Li5NBr2 (Immm), temp. 300 K
functional: r2SCAN
cubic anharmonic force as a percentage of the harmonic force at classical thermal displacements: 22
percent of heat-carrying phonon scattering due to four-phonon processes: 15
tunnelling contribution as a percentage of thermal conductivity: 12

BaGd2Sc2O7 (P42/mnm), temp. 600 K
functional: r2SCAN
cubic anharmonic force as a percentage of the harmonic force at classical thermal displacements: 19
percent of heat-carrying phonon scattering due to four-phonon processes: 9
tunnelling contribution as a percentage of thermal conductivity: 38

ZnMoN2 (P63mc), temp. 300 K
functional: r2SCAN
cubic anharmonic force as a percentage of the harmonic force at classical thermal displacements: 11
percent of heat-carrying phonon scattering due to four-phonon processes: 8
tunnelling contribution as a percentage of thermal conductivity: 1

BaLa4Cu4FeO13 (P4/m), temp. 300 K
functional: r2SCAN+U
cubic anharmonic force as a percentage of the harmonic force at classical thermal displacements: 17
percent of heat-carrying phonon scattering due to four-phonon processes: 7
tunnelling contribution as a percentage of thermal conductivity: 21

SrFeRuO6 (P312), temp. 600 K
functional: r2SCAN+U
cubic anharmonic force as a percentage of the harmonic force at classical thermal displacements: 23
percent of heat-carrying phonon scattering due to four-phonon processes: 12
tunnelling contribution as a percentage of thermal conductivity: 10

Ga3AlSe4 (P63mc), at 600 K
functional: r2SCAN+rVV10
cubic anharmonic force as a percentage of the harmonic force at classical thermal displacements: 24
percent of heat-carrying phonon scattering due to four-phonon processes: 16
tunnelling contribution as a percentage of thermal conductivity: 1

Cs2ReCl6 (cesium hexachlororhenate) (Fm-3m), temp. 300 K
functional: r2SCAN+rVV10
cubic anharmonic force as a percentage of the harmonic force at classical thermal displacements: 22
percent of heat-carrying phonon scattering due to four-phonon processes: 15
tunnelling contribution as a percentage of thermal conductivity: 9

Ba3Fe2TiO9 (P63mc), temp. 600 K
functional: r2SCAN+U
cubic anharmonic force as a percentage of the harmonic force at classical thermal displacements: 22
percent of heat-carrying phonon scattering due to four-phonon processes: 10
tunnelling contribution as a percentage of thermal conductivity: 37

cubic barium stannate (Pm-3m), temp. 600 K
functional: r2SCAN
cubic anharmonic force as a percentage of the harmonic force at classical thermal displacements: 21
percent of heat-carrying phonon scattering due to four-phonon processes: 20
tunnelling contribution as a percentage of thermal conductivity: 10

NiTa2O6 (nickel tantalate) (P321), temp. 300 K
functional: r2SCAN+U
cubic anharmonic force as a percentage of the harmonic force at classical thermal displacements: 15
percent of heat-carrying phonon scattering due to four-phonon processes: 5
tunnelling contribution as a percentage of thermal conductivity: 8

hexagonal perovskite Ba3MgSb2O9, temp. 300 K
functional: r2SCAN
cubic anharmonic force as a percentage of the harmonic force at classical thermal displacements: 15
percent of heat-carrying phonon scattering due to four-phonon processes: 12
tunnelling contribution as a percentage of thermal conductivity: 12

MgZn2WO6 (R3), temp. 300 K
functional: r2SCAN
cubic anharmonic force as a percentage of the harmonic force at classical thermal displacements: 16
percent of heat-carrying phonon scattering due to four-phonon processes: 17
tunnelling contribution as a percentage of thermal conductivity: 17

Au3AsS3 (R3c), temp. 300 K
functional: r2SCAN
cubic anharmonic force as a percentage of the harmonic force at classical thermal displacements: 20
percent of heat-carrying phonon scattering due to four-phonon processes: 30
tunnelling contribution as a percentage of thermal conductivity: 10

gadolinium orthoferrite (GdFeO3), temp. 300 K
functional: r2SCAN+U
cubic anharmonic force as a percentage of the harmonic force at classical thermal displacements: 14
percent of heat-carrying phonon scattering due to four-phonon processes: 8
tunnelling contribution as a percentage of thermal conductivity: 8

Mg6GeO8 (Fm-3m), temp. 300 K
functional: r2SCAN
cubic anharmonic force as a percentage of the harmonic force at classical thermal displacements: 13
percent of heat-carrying phonon scattering due to four-phonon processes: 3
tunnelling contribution as a percentage of thermal conductivity: 4

Sr2PbO4 (strontium orthoplumbate) (Pbam), temp. 600 K
functional: r2SCAN
cubic anharmonic force as a percentage of the harmonic force at classical thermal displacements: 26
percent of heat-carrying phonon scattering due to four-phonon processes: 11
tunnelling contribution as a percentage of thermal conductivity: 11

MnTe6O13 (R-3), temp. 300 K
functional: r2SCAN+U
cubic anharmonic force as a percentage of the harmonic force at classical thermal displacements: 15
percent of heat-carrying phonon scattering due to four-phonon processes: 12
tunnelling contribution as a percentage of thermal conductivity: 33

α-Zr2N2S, temp. 300 K
functional: r2SCAN
cubic anharmonic force as a percentage of the harmonic force at classical thermal displacements: 13
percent of heat-carrying phonon scattering due to four-phonon processes: 5
tunnelling contribution as a percentage of thermal conductivity: 1

CaTiF5 (C2/c), temp. 300 K
functional: r2SCAN+U
cubic anharmonic force as a percentage of the harmonic force at classical thermal displacements: 20
percent of heat-carrying phonon scattering due to four-phonon processes: 32
tunnelling contribution as a percentage of thermal conductivity: 32

AgScSnSe4 (Imma), temp. 300 K
functional: r2SCAN+rVV10
cubic anharmonic force as a percentage of the harmonic force at classical thermal displacements: 22
percent of heat-carrying phonon scattering due to four-phonon processes: 14
tunnelling contribution as a percentage of thermal conductivity: 11

SiAs4Se8 (F-43m), temp. 300 K
functional: r2SCAN+rVV10
cubic anharmonic force as a percentage of the harmonic force at classical thermal displacements: 18
percent of heat-carrying phonon scattering due to four-phonon processes: 11
tunnelling contribution as a percentage of thermal conductivity: 23

WMo3Te2Se2S4 (P3m1), at 600 K
functional: r2SCAN+rVV10
cubic anharmonic force as a percentage of the harmonic force at classical thermal displacements: 17
percent of heat-carrying phonon scattering due to four-phonon processes: 6
tunnelling contribution as a percentage of thermal conductivity: 0.00

Ba2Co(BO3)2 (C2/m), temp. 300 K
functional: r2SCAN+U
cubic anharmonic force as a percentage of the harmonic force at classical thermal displacements: 14
percent of heat-carrying phonon scattering due to four-phonon processes: 18
tunnelling contribution as a percentage of thermal conductivity: 12

Cu2MoO5 (C2/m), at 300 K
functional: r2SCAN
cubic anharmonic force as a percentage of the harmonic force at classical thermal displacements: 16
percent of heat-carrying phonon scattering due to four-phonon processes: 29
tunnelling contribution as a percentage of thermal conductivity: 24